Computed values

According to r2SCAN+rVV10, magnesium-doped wurtzite ZnS (4.17% of cation sites) (0 GPa, Zn$_{46}$Mg$_2$S$_{48}$ quasirandom supercell, single configuration) (remark: not checked against measurements) has a lattice constant a of 3.800 Å and a lattice constant c of 6.236 Å. According to RPBE, aluminum arsenide [F$\bar{4}$3m] (isobaric, 8 GPa hydrostatic pressure) has a lattice constant a of 5.577 Å. In experiments on AlAs (cubic, F-43m) at ambient pressure, a = 5.661 Å (300 K). At the DFT-PBEsol level, Hf$_{0.5}$Zr$_{0.5}$O$_2$ (polar orthorhombic, No. 29) doped with Sr and Ta on 3.12% and 6.25% of the cation sites respectively (0 GPa, Zr$_{15}$Hf$_{14}$Ta$_2$SrO$_{64}$ quasirandom supercell, single configuration) (remark: not checked against measurements) shows a lattice constant a of 5.252 Å, a lattice constant b of 5.041 Å and a lattice constant c of 5.067 Å. According to DFT-PBEsol, zinc blende AlN with Mg on 25% of the cation sites and Ge on 25% of the cation sites (stress-free, one quasi-random Al24Mg12Ge12N48 cell) (remark: not checked against measurements) has a lattice constant a of 4.469 Å. At the DFT-PBEsol level, AlN with dual cation substitution by In (12.5%) and Y (12.5%) in the layered-hexagonal (h-BN-type) phase, layers held planar (0 GPa, Al$_{36}$In$_6$Y$_6$N$_{48}$ quasirandom supercell, single configuration) (remark: not checked against measurements) shows a lattice constant a of 3.439 Å and a lattice constant c of 4.397 Å. According to DFT (LDA), layered hexagonal (held flat) GaN with Li on 8.33% of the cation sites and Ta on 8.33% of the cation sites (stress-free, one quasi-random Ga40Li4Ta4N48 cell) (remark: not checked against measurements) has a lattice constant a of 3.309 Å and a lattice constant c of 4.623 Å. At the DFT (r2SCAN) level, zirconium trialuminide [I4/mmm] (tetragonal D0₂₃ phase, Pearson symbol tI16) shows a lattice constant a of 3.999 Å and a lattice constant c of 17.208 Å. According to DFT (r2SCAN), Sr/Ti co-doped zinc-blende AlN (16.7% Sr and 16.7% Ti, as fractions of cation sites) (0 GPa, Al$_{32}$Sr$_8$Ti$_8$N$_{48}$ quasirandom supercell, single configuration) (remark: not checked against measurements) has a lattice constant a of 4.595 Å. According to DFT (LDA), perovskite BaZrO3 with 1 Ba vacancy and 1 O vacancy in 8 formula units (lowest arrangement found, stress-free, space group Amm2, pseudocubic axes a ≤ b ≤ c) (remark: not checked against measurements) has a lattice constant a of 4.125 Å, a lattice constant b of 4.125 Å, a lattice constant c of 4.159 Å, a volume per formula unit of 70.78 Å³, a mean bond angle at the anions that join octahedra of 169.6 degrees and a largest deviation of a cell angle from 90° of 0.2 degrees. At the r2SCAN+rVV10 level, perovskite BaTiO$_3$ with 1 Ba replaced by Na and 1 O by F in a supercell of 8 formula units (stress-free P1 cell, most stable ordering found, pseudocubic frame with a ≤ b ≤ c) (remark: not checked against measurements; functionals give different space groups) shows a lattice constant a of 3.942 Å, a lattice constant b of 3.990 Å, a lattice constant c of 4.048 Å, a volume per formula unit of 63.67 Å³, a mean bond angle at the anions that join octahedra of 172.2 degrees and a largest deviation of a cell angle from 90° of 0.2 degrees. According to DFT (r2SCAN), vacancy-compensated Tb-doped Pca2₁ HfO$_2$, Tb on 6.25% of cation sites and vacancies on 1.56% of O sites (0 GPa, Hf$_{30}$Tb$_2$O$_{63}$ quasirandom supercell, single configuration) (remark: not checked against measurements) has a lattice constant a of 5.266 Å, a lattice constant b of 5.048 Å and a lattice constant c of 5.091 Å. At the DFT-PBEsol level, Al$_{0.67}$Sc$_{0.33}$N:Hf,C (rock salt, Hf cation fraction 4.17%, C anion fraction 4.17%) (0 GPa, Al$_{30}$Sc$_{16}$Hf$_2$C$_2$N$_{46}$ quasirandom supercell, single configuration) (remark: not checked against measurements) shows a lattice constant a of 4.245 Å. At the r2SCAN+rVV10 level, indium-doped rocksalt Zn$_{0.67}$Mg$_{0.33}$O, dopant site fraction 8.33%, compensating cation-vacancy site fraction 4.17% (0 GPa, Zn$_{26}$Mg$_{16}$In$_4$O$_{48}$ quasirandom supercell, single configuration) (remark: not checked against measurements) shows a lattice constant a of 4.268 Å. According to DFT-PBEsol, indium(III) arsenide [F$\bar{4}$3m] (constant negative pressure, P = −2 GPa) has a lattice constant a of 6.167 Å. Measurements on InAs (F-43m) find a = 6.06 Å (unstrained). According to DFT (LDA), Be/Zr co-doped zinc-blende AlN (4.17% Be and 4.17% Zr, as fractions of cation sites) (0 GPa, Al$_{44}$Be$_2$Zr$_2$N$_{48}$ quasirandom supercell, single configuration) (remark: not checked against measurements) has a lattice constant a of 4.354 Å. According to r2SCAN+rVV10, vacancy-compensated Nd-doped Pca2₁ ZrO$_2$, Nd on 6.25% of cation sites and vacancies on 1.56% of O sites ((001) film, 0% biaxial strain, one Zr$_{30}$Nd$_2$O$_{63}$ SQS) (remark: not checked against measurements) has a lattice constant a of 5.295 Å, a lattice constant b of 5.083 Å and a lattice constant c of 5.122 Å. According to r2SCAN+rVV10, a perovskite (BaTiO$_3$)_8 cell with Nd occupying 2 of the Ba positions and 1 more left vacant (lowest-energy configuration found, zero stress, space group P4mm, pseudocubic axes with a ≤ b ≤ c) (remark: not checked against measurements) has a lattice constant a of 3.923 Å, a lattice constant b of 3.923 Å, a lattice constant c of 3.994 Å, a volume per formula unit of 61.46 Å³ and a mean bond angle at the anions that join octahedra of 169.9 degrees. At the r2SCAN+rVV10 level, Zn$_{0.67}$Mg$_{0.33}$O with 8.33% of anion sites occupied by Se, in the layered hexagonal form held flat (0 GPa, Zn$_{32}$Mg$_{16}$O$_{44}$Se$_4$ quasirandom supercell, single configuration) (remark: not checked against measurements) shows a lattice constant a of 3.512 Å and a lattice constant c of 4.488 Å. According to DFT (LDA), In/Lu co-doped zinc-blende AlN (4.17% In and 4.17% Lu, as fractions of cation sites) (0 GPa, Al$_{44}$In$_2$Lu$_2$N$_{48}$ quasirandom supercell, single configuration) (remark: not checked against measurements) has a lattice constant a of 4.395 Å. At the r2SCAN+rVV10 level, perovskite BaZrO3 with 1 N for O and 1 F for O in 8 formula units (lowest arrangement found, stress-free, space group Pmm2, pseudocubic axes a ≤ b ≤ c) (remark: not checked against measurements; its symmetry isn't settled) shows a lattice constant a of 4.187 Å, a lattice constant b of 4.191 Å, a lattice constant c of 4.227 Å, a volume per formula unit of 74.18 Å³ and a mean bond angle at the anions that join octahedra of 174.8 degrees. According to DFT (LDA), a periodically repeated stack of (100)-oriented TiO$_2$ and SnO$_2$ layers on a common anatase lattice (3 and 1 cation planes in turn, stress-free, space group Pmma, the ideal anatase cell's axes) (remark: not checked against measurements) has a lattice constant a of 3.759 Å, a lattice constant b of 3.820 Å, a lattice constant c of 9.759 Å and a volume per formula unit of 35.03 Å³. At the DFT-PBEsol level, Na/Y co-doped zinc-blende ZnO (16.7% Na and 16.7% Y, as fractions of cation sites) (0 GPa, Zn$_{32}$Na$_8$Y$_8$O$_{48}$ quasirandom supercell, single configuration) (remark: not checked against measurements) shows a lattice constant a of 4.715 Å. According to hybrid DFT (HSE06), ZrO$_2$ (polar orthorhombic, No. 29) doped with Sr and Nb on 3.12% and 6.25% of the cation sites respectively (0 GPa, Zr$_{29}$Nb$_2$SrO$_{64}$ quasirandom supercell, single configuration) (remark: not checked against measurements) has a lattice constant a of 5.280 Å, a lattice constant b of 5.062 Å and a lattice constant c of 5.093 Å. At the DFT (r2SCAN) level, Nb5B6 [Cmmm] (with the a axis shorter than b) shows a lattice constant a of 3.1541 Å, a lattice constant b of 22.8018 Å and a lattice constant c of 3.3053 Å.